DFT results

| Crystal | System | Functional | Remark | Result |
|---|---|---|---|---|
| β-Si3N4(0001) with 6.0 OH and 6.0 NH per nm², carrying the product of O-H* + RuCpEt(CO)2 → O-Ru(C5H5)(CO)2* + C2H6 | H2 adsorbed, 1.50 nm² cell | transition-state theory on rev-vdW-DF2//r2SCAN+rVV10 | not checked against measurements; the slab has a lower form | lg(k_des/s⁻¹), molecular desorption, T = 250 °C 13.0; lg(k_des/s⁻¹), molecular desorption, T = 350 °C 12.9; lg(k_des/s⁻¹), molecular desorption, T = 450 °C 12.9 |
| Cu(111) (clean surface) | reaction [C8H17O3P]H* + RuO4 → [C8H17O3P]RuO3(OH)* at a full inhibitor layer of octylphosphonic acid (bound by OctPO3H2 → PC8H18O3* + ½ H2; 5.4 per nm²), less one molecule per cell,, 1.48 nm² cell, gas at 10 Pa | transition-state theory on r2SCAN+rVV10 | not checked against measurements; from a constrained structure, not a true saddle; the rate leaves out the wait in a deeper state, so may be far too fast; the reference layer relaxed to a lower form; the top may be a constrained point on the way into the layer; with estimated vibrations | Ea(from adsorbed state, 250 °C) in the Arrhenius rate law 0.36 eV; log10 of the prefactor of the reaction from the adsorbed state in s⁻¹ at 250 °C 12.1; log10 of the rate constant from the adsorbed state in s⁻¹ at 250 °C 8.6; lg(k_rev/s⁻¹), T = 250 °C -12.3; log10 of the reactive sticking probability at 250 °C -2.0 |
| non-crystalline Al2O3 with 7.2 surface OH groups per square nanometer | reaction Si3H8 → SiH(SiH3)2* + H* (with one of the surface's OH pulled off it and onto the Si in the product's settled form, so that the unit has no bond to the surface), 1.11 nm² cell | rev-vdW-DF2//r2SCAN+rVV10 | r2SCAN+rVV10 missed its lab check on barriers; a higher saddle may lie on the way; one patch of a glass that a learned potential made; the slab has a lower form | ΔE‡ relative to the separated reactants 0.71 eV |
| methylated amorphous SiO2 (a model of SiOCH), with 2.8 Si-CH3 and 1.4 OH per nm², carrying the product of O-H* + CoCp2 → O-Co(C5H5)* + CpH | reaction Co(C5H5)* + H2 → CoH* + CpH, 1.45 nm² cell, gas at 10 Pa | transition-state theory on r2SCAN+rVV10 | not checked against measurements; a spin crossing wasn't calculated; one patch of a glass that a learned potential made; the precursor's own reaction is doubtful; the product can fall back, so it assumes a further step that takes 1 s; the slab may have a lower form | log10 of net reaction events per site per second at 150 °C, disregarding competing reactions -15.6; log10 of net reaction events per site per second at 250 °C, disregarding competing reactions -13.0; log10 of net reaction events per site per second at 350 °C, disregarding competing reactions -9.8; log10 of net reaction events per site per second at 450 °C, disregarding competing reactions -7.5 |
| unpassivated (010)-oriented NiSi (Pnma axes, with b the smallest lattice constant) | reaction Hf(NMe2)4 → C8H23HfN4* + H* (by C-H scission; Hf(NMe2)4 = tetrakis(dimethylamido)hafnium), 1.13 nm² cell | rev-vdW-DF2//r2SCAN+rVV10 | not checked against measurements; the slab has a lower form | E(adsorbed products) − E(separated reactants) -2.13 eV |
| a-MoO3 with 4.1 OH/nm² (Mo native oxide model) | reaction O-H* + Hf(NMe2)4 → O-Hf(NMe2)3* + HNMe2 (Hf(NMe2)4 = tetrakis(dimethylamido)hafnium) at a full inhibitor layer of bis(dimethylamino)dimethylsilane (bound by SiMe2(NMe2)2 + H* → SiC4H12N* + C2H7N; 2.0 per nm²), 1.46 nm² cell, gas at 10 Pa | transition-state theory on HSE06-D3(BJ)//r2SCAN+rVV10 | not checked against measurements; one patch of a glass that a learned potential made; with estimated vibrations | Ea,des of the gaseous product at 250 °C (Arrhenius) 0.72 eV; 250 °C desorption rate constant of the gaseous product, as log10(k/s⁻¹) 11.8 |
| amorphous Ta2O5 (4.7 OH per nm²) after chemisorption of (ethylcyclopentadienyl)(dimethylpentadienyl)ruthenium as O-Ru(EtCp)* at O-H* sites with release of Hdmpd | reaction Ru(EtCp)* + H2 → RuH* + EtCpH, 1.27 nm² cell | optB88-vdW//r2SCAN+rVV10 | not checked against measurements; from a constrained structure, not a true saddle; one patch of a glass that a learned potential made; the precursor's own reaction is doubtful; the slab has a lower form | ΔE‡ relative to the separated reactants 0.42 eV |
| hydroxylated monoclinic HfO2(-111), with 2.3 terminal OH and 2.3 bridging OH per nm² | tricarbonyl(trimethylenemethane)ruthenium adsorbed on a full inhibitor layer of (dimethylamino)trimethylsilane (bound by SiMe3(NMe2) + H* → SiC3H9* + C2H7N; 3.1 per nm²), less one molecule per cell,, 1.31 nm² cell, gas at 10 Pa | transition-state theory on ωB97M-V//r2SCAN+rVV10 | not checked against measurements; the reference layer relaxed to a lower form; with estimated vibrations | log₁₀ of the equilibrium fractional surface coverage of the undissociated molecule at 250 °C, reactions excluded -8.7 |
| Si0.5Ge0.5(100), with OH on each dimer's Si and H on its Ge, on alternate sides of the row | MoCl5 adsorbed on a full inhibitor layer of (dimethylamino)trimethylsilane (bound by SiMe3(NMe2) + H* → SiC3H9* + C2H7N; 3.3 per nm²), less one molecule per cell,, 1.22 nm² cell | r2SCAN+rVV10 | not checked against measurements; an electron may have moved between the precursor and the surface; one random arrangement of the alloy | non-dissociative adsorption energy (negative if bound) -1.12 eV |
| wurtzite CoO(0001) with 5.7 bridging OH per nm² (a model of cobalt's native oxide) | reaction O-H* + Ru(tmm)(CO)3 → O-Ru(CO)3(tmm·H)* (Ru(tmm)(CO)3 = tricarbonyl(trimethylenemethane)ruthenium) at a full inhibitor layer of 3-hexyne (bound by hexyne + H* → C6H11*; 2.8 per nm²), less one molecule per cell,, 1.40 nm² cell, gas at 10 Pa | transition-state theory on optB88-vdW//r2SCAN+rVV10 | not checked against measurements; the product can fall back, so it assumes a further step that takes 1 s; this method nearly closes the oxide's gap; with estimated vibrations | log10 of net reaction events per site per second at 150 °C, disregarding competing reactions -13.4; log10 of net reaction events per site per second at 250 °C, disregarding competing reactions -13.5; log10 of net reaction events per site per second at 350 °C, disregarding competing reactions -13.5 |
| Ru(0001) (clean surface) | reaction C2H5S* + H2 → C2H6S + H* at a full inhibitor layer of diethyl sulfide (bound by Et2S → C2H5S* + C2H5*; 2.5 per nm²), 1.57 nm² cell, gas at 10 Pa | transition-state theory on r2SCAN+rVV10 | this method missed its lab check on layers' densities and losses; a bond of the adsorbed molecule is much longer than in the gas; the loss may only thin the layer; the reference surface relaxed to a lower form | log10 of net reaction events per site per second at 150 °C, disregarding competing reactions -12.6; log10 of net reaction events per site per second at 250 °C, disregarding competing reactions -8.8; log10 of net reaction events per site per second at 350 °C, disregarding competing reactions -6.2; log10 of net reaction events per site per second at 450 °C, disregarding competing reactions -4.4 |
| clean TiN (100) facet | reaction Mo(CO)6 → Mo(CO)5* + CO* at a full inhibitor layer of trimethoxy(propyl)silane (bound by Si(nPr)(OMe)3 → SiC5H13O2* + CH3O*; 1.7 per nm²), 1.78 nm² cell, gas at 10 Pa | transition-state theory on rev-vdW-DF2//r2SCAN+rVV10 | not checked against measurements; an unconfirmed saddle; the product can fall back, so it assumes a further step that takes 1 s; with estimated vibrations | log10 of net reaction events per site per second at 150 °C, disregarding competing reactions -13.9; log10 of net reaction events per site per second at 250 °C, disregarding competing reactions -14.3; log10 of net reaction events per site per second at 350 °C, disregarding competing reactions -14.5 |
| W(110) (clean surface) | reaction [C6H6N]* + AlCl3 → Cl* + [C6H6N]AlCl2* at a full inhibitor layer of aniline (bound by aniline → C6H6N* + ½ H2; 2.7 per nm²), 1.48 nm² cell | r2SCAN+rVV10 | not checked against measurements | ΔE‡ relative to the separated reactants -0.59 eV; activation barrier from the adsorbed state 1.28 eV; E(adsorbed products) − E(separated reactants) -1.59 eV |
| amorphous WO3 with 4.1 OH per nm² (a model of tungsten's native oxide), carrying the product of O-H* + Ru(EtCp)(NC4H4) → O-Ru(EtCp)* + pyrrole | reaction Ru(EtCp)* + H2 → RuH(EtCp)* + H* (with that H on an atom that held the fragment), 1.46 nm² cell | HSE06-D3(BJ)//r2SCAN+rVV10 | not checked against measurements; includes a rearrangement of the surface; one patch of a glass that a learned potential made; the reference surface relaxed to a lower form | activation barrier from the adsorbed state 1.54 eV |
| Si(110), with one H on each top Si atom | reaction Si-H* + MoOCl4 → Si-MoOCl3* + HCl, 1.25 nm² cell, gas at 10 Pa | transition-state theory on r2SCAN+rVV10 | not checked against measurements | Ea,des of the gaseous product at 250 °C (Arrhenius) 0.15 eV; log10 of the prefactor of desorption of the gaseous product in s⁻¹ at 250 °C 14.1; 250 °C desorption rate constant of the gaseous product, as log10(k/s⁻¹) 12.7 |
| hydroxylated (0001) surface of hexagonal La2O3 with 10.0 OH groups per nm² | reaction Ru(tmm)(CO)3 → RuC7H6O3* (in which the surface's O-H bond parts; Ru(tmm)(CO)3 = tricarbonyl(trimethylenemethane)ruthenium) at a full inhibitor layer of butanethiol (bound by BuSH + OH* → C4H9S* + H2O; 5.8 per nm²), 1.20 nm² cell, gas at 10 Pa | transition-state theory on HSE06-D3(BJ)//r2SCAN+rVV10 | not checked against measurements; from a constrained structure, not a true saddle; the final products' energy is unknown; the slab has a lower form; the surface has many forms, and lower ones may exist; with estimated vibrations | log10 of net reaction events per site per second at 150 °C, disregarding competing reactions -66.0; log10 of net reaction events per site per second at 250 °C, disregarding competing reactions -53.7; log10 of net reaction events per site per second at 350 °C, disregarding competing reactions -45.3 |
| bare cubic TaN(100), distorted | pentakis(dimethylamido)tantalum adsorbed on a full inhibitor layer of acetic acid (bound by AcOH → C2H3O2* + ½ H2; 5.2 per nm²), 1.54 nm² cell, gas at 10 Pa | transition-state theory on r2SCAN+rVV10 | not checked against measurements; its electronic state is in doubt; the ideal slab's distortion is peculiar to this cell; with estimated vibrations | log₁₀ of the equilibrium fractional surface coverage of the undissociated molecule at 250 °C, reactions excluded -10.9 |
| amorphous Si2N2O with 1.7 NH2, 3.4 OH and 3.4 NH per nm² | reaction N-H* + Hf(NMe2)4 → N-Hf(NMe2)3* + HNMe2 (Hf(NMe2)4 = tetrakis(dimethylamido)hafnium) at a full inhibitor layer of (dimethylamino)trimethylsilane (bound by SiMe3(NMe2) + H* → SiC3H9* + C2H7N; 2.5 per nm²), 1.18 nm² cell | HSE06-D3(BJ)//r2SCAN+rVV10 | not checked against measurements; its edge-sharing tetrahedra may be unusually reactive; one patch of a glass that a learned potential made; the slab has a lower form | ΔE‡ relative to the separated reactants 1.39 eV; activation barrier from the adsorbed state 2.10 eV; shift of the transition-state energy by the inhibitor, inhibited less uninhibited surface, each at its best site 2.54 eV; E(adsorbed products) − E(separated reactants) 1.01 eV; overall reaction energy, separated reactants to separated products 0.92 eV |
| clean NiAl (110) facet | reaction [C4H9S]* + Hf(NMe2)4 → NMe2* + [C4H9S]Hf(NMe2)3 (Hf(NMe2)4 = tetrakis(dimethylamido)hafnium) at a full inhibitor layer of butanethiol (bound by BuSH → C4H9S* + ½ H2; 6.5 per nm²), 0.92 nm² cell, gas at 10 Pa | transition-state theory on r2SCAN+rVV10 | not checked against measurements; a by-product's leaving isn't counted; a higher saddle may lie on the way; a surface atom is drawn up, over an unknown barrier; an inhibitor lifts off the surface, over an unknown barrier; crowded by its periodic images; from a constrained structure, not a true saddle; includes a rearrangement of the surface; the products lie above the transition state; the separated products may be too high; the top may be a constrained point on the way into the layer; with estimated vibrations | log10 of net reaction events per site per second at 150 °C, disregarding competing reactions -36.4; log10 of net reaction events per site per second at 250 °C, disregarding competing reactions -28.9; log10 of net reaction events per site per second at 350 °C, disregarding competing reactions -24.5 |
| non-crystalline TiO2 with 4.1 surface OH groups per square nanometer | reaction O-H* + TiCl4 → O-TiCl3* + HCl at a full inhibitor layer of (dimethylamino)trimethylsilane (bound by SiMe3(NMe2) + H* → SiC3H9* + C2H7N; 3.4 per nm²), less one molecule per cell,, 1.46 nm² cell | optB88-vdW//r2SCAN+rVV10 | not checked against measurements; one patch of a glass that a learned potential made | ΔE‡ relative to the separated reactants -0.25 eV; activation barrier from the adsorbed state 0.68 eV; shift of the transition-state energy by the inhibitor, inhibited less uninhibited surface, each at its best site 0.75 eV; E(adsorbed products) − E(separated reactants) -0.83 eV; overall reaction energy, separated reactants to separated products -0.48 eV |
| Mo(110) (clean surface) | reaction MoF6 → MoF5* + F* at a full inhibitor layer of acetic acid (bound by AcOH → C2H3O* + O* + ½ H2; 3.9 per nm²), 1.54 nm² cell, gas at 10 Pa | transition-state theory on optB88-vdW//r2SCAN+rVV10 | not checked against measurements; from a constrained structure, not a true saddle; the adsorbed precursor is ionized, so this holds only at about one per cell; with estimated vibrations | log10 of the rate constant from the adsorbed state in s⁻¹ at 400 °C 10.6 |
| hydroxylated monoclinic ZrO2(-111), with 4.5 bridging OH per nm², carrying the product of Ru(chd)(CO)3 → Ru(chd)(CO)2* + CO | reaction Ru(chd)(CO)2* + H2 → Ru(chd)(CO)(H2)* + CO, 1.33 nm² cell | r2SCAN+rVV10 | - | interatomic distance across the newly formed Ru–H bond in the relaxed product 1.78 Å |
| AlN(0001) with θ(NH2) = 0.75 and θ(NH3) = 0.25 on top-layer Al, holding the chemisorbed fragment from N-H* + MoOF4 → N-MoOF3* + HF | reaction MoOF3* + H2 → MoHF3(OH)*, 1.00 nm² cell | rev-vdW-DF2//r2SCAN+rVV10 | not checked against measurements; the adsorbed and transition states count from slightly different forms of the surface; the polar slab has an unscreened field; the precursor's own reaction is doubtful; the reference surface relaxed to a lower form | activation barrier from the adsorbed state 1.79 eV |
| disordered RuO2 adlayer on Ru(0001) with surface OH coverage of 3.8 per nm² (model of native RuOx on Ru) | reaction C3H9OSi* + H2 → C3H10OSi + H* at a full inhibitor layer of (dimethylamino)trimethylsilane (bound by SiMe3(NMe2) + H* → SiC3H9* + C2H7N; 2.5 per nm²), 1.57 nm² cell | rev-vdW-DF2//r2SCAN+rVV10 | r2SCAN+rVV10 missed its lab check on layers' densities and losses; an unconfirmed saddle; its electronic state is in doubt; one patch of a glass that a learned potential made; the saddle covers only part of the step; the top comes before the co-reactant splits | ΔE‡ relative to the separated reactants 0.27 eV; largest barrier from a minimum on the path itself 0.13 eV |
| Pt(111) (clean surface) | reaction Hf(NMe2)4 → Hf(NMe2)3* + NMe2* (Hf(NMe2)4 = tetrakis(dimethylamido)hafnium) at a full inhibitor layer of butylphosphonic acid (bound by BuPO3H2 → PC4H10O3* + ½ H2; 4.8 per nm²), less one molecule per cell,, 1.67 nm² cell, gas at 10 Pa | transition-state theory on rev-vdW-DF2//r2SCAN+rVV10 | not checked against measurements; a surface atom is drawn up, over an unknown barrier; from a constrained structure, not a true saddle; the reference layer relaxed to a lower form; with estimated vibrations | log10 of the rate constant from the adsorbed state in s⁻¹ at 250 °C -32.3 |